Simulation summary

Formula	Space group	System	Theory	Remark	Substitution energy [eV]
ordered AlP₀.₂₅As₀.₅Sb₀.₂₅	Pmm2	substitutional Si impurity at the P site (Si_P), 1 of 4 replaced	PBEsol	-	2.06
rock-salt silver monochloride	-	substitutional Li impurity at the Ag site (Li_Ag), 1 of 16 replaced	PET-OMat-S (machine-learned potential)	-	-2.64
TiNbBa₂O₆	P4/mmm	substitutional P impurity at the O site (P_O) (next to 2 Ti), 1 of 24 replaced	LDA	doubtful: it includes the strain energy of another functional's geometry	6.98
Ni₂CoSi₆	Immm	substitutional Sb impurity at the Si site (Sb_Si) (next to 2 Co and 2 Ni), 1 of 24 replaced	PBEsol	-	2.09
ReMo₃S₅Se₃	Pm	substitutional As impurity at the Se site (As_Se) (site 2 of 3), 1 of 6 replaced	PBE+D3(BJ)	-	0.17
WGeSi	I4mm	Al substituting for Ge, 1 in 9	MACE-MPA-0 (machine-learned potential)	-	-0.58
WNbSSe₃	P3m1	substitutional I impurity at the Se site (I_Se) (site 1 of 3), 1 of 12 replaced	PET-OMAD-S (machine-learned potential)	doubtful: it includes the strain energy of another functional's geometry	0.27
Sn₂SeO₃	R3̄m	substitutional As impurity at the Se site (As_Se), 1 of 4 replaced	r2SCAN	-	2.25